Compound  Space group  System  Method  Remark  Result
rhombohedral Al<sub>2</sub>PAs  R3m, #160  +0.75% biaxial strain in the (0001) plane  MACE-MPA-0 (machine-learned potential)  -  ΔE vs. the undeformed cell 1.366 meV per atom; average in-plane stress (tensile positive) 1.318 GPa
CdZnTe2  R3m  -4.5% biaxial strain in the (0001) plane, other dimensions held  bond-order (force field)  -  ΔE vs. the undeformed cell 39.42 meV per atom; average in-plane stress (tensile positive) -5.340 GPa
tetragonal Sr<sub>2</sub>TiNbO<sub>6</sub>  P4/mmm, #123  +0.8% uniaxial strain along [001]  DFT (PBEsol)  -  volume per atom 12.5 Å^3/atom
rock-salt scandium nitride  -  +4.5% biaxial strain in the (001) plane, other dimensions held  PW91  -  density of states N(E) averaged over approximately E<sub>F</sub> ± 0.2 eV 0.016 states/eV per atom
rhombohedral Y<sub>4</sub>GaN<sub>5</sub>  R-3m, #166  -  DFT-LDA  doubtful: it includes the strain energy of another functional's geometry  formation energy from the elements -1.92 eV/atom
MoGe2  Pnma  +3.6% uniaxial strain along [100], other dimensions held  r2SCAN meta-GGA  -  density of states N(E) averaged over approximately E<sub>F</sub> ± 0.4 eV 0.141 states/eV per atom
TlLiI2  P4/mmm  -  DFT-LDA  -  volume per atom 30.6 Å^3/atom
trigonal Cu<sub>2</sub>CdSnO<sub>4</sub>  P-3m1, #164  at 3 GPa  PBE+D3(BJ)  -  length of lattice vector a 3.245 Å; cell parameter along the c axis 10.80 Å; density 7.122 g/cc; nearest-neighbor distance averaged over all atoms 2.122 Å; change in cell volume -4.745 %
monoclinic CoCuAl<sub>5</sub>  Cm, #8  -  DFT (PBEsol)  -  volume per atom 14.1 Å^3/atom
tetragonal NaBiNb<sub>2</sub>O<sub>6</sub>  P4mm, #99  on the lattice of NaBiZr2O6  DFT (PBE)  -  density of states N(E) averaged over approximately E<sub>F</sub> ± 0.2 eV 0.534 states/eV per atom
orthorhombic Li<sub>2</sub>AuAlN<sub>2</sub>  Pmn2<sub>1</sub>, #31  -  revPBE  -  computed E<sub>gap</sub> 0.00 eV
rhombohedral Zr<sub>2</sub>OsCo<sub>3</sub>  R-3m, #166  -  DFT (PBEsol)  -  net magnetization 0.16 μB per atom